DFT results

* FeScF5 in C2/c: r2SCAN+U, with HSE06's ε∞ static εr 9.7
* monoclinic GaPON2 in No. 4: r2SCAN bulk modulus K 87 GPa